Simulation summary

compound & system & functional & remark & result \\
\hline
carbon on the oxygen site with added hydrogen near the interface of a-SiO2 on a-InGaZnO4 & 1.2 Å into the a-SiO2 from interface 1 & DFT-r2SCAN & one site in one model; a metastable level in HSE06; includes a wider rearrangement of the stack; an unsure charge correction; its depth differs with its charge; the same calculation in HSE06 missed its lab check & transition level above valence band of amorphous InGaZnO4 (+2/+1) 0.96 eV \\
an O vacancy with 2 N in place of 2 O beside it near the interface of amorphous Al2O3 on amorphous InGaZnO4 & 0.2 Å into the amorphous InGaZnO4 from interface 1 & DFT-HSE06 & one site in one model; involves a charge at which two N have bonded as N2 or its anion; the defect moves or rebonds away from this site; includes a wider rearrangement of the stack; an unsure charge correction; its depth differs with its charge; this method missed its lab check & transition level above valence band of amorphous InGaZnO4 (+6/+5) 1.70 eV; transition level above valence band of amorphous InGaZnO4 (+5/+4) 1.87 eV; transition level above valence band of amorphous InGaZnO4 (+4/+3) 2.24 eV \\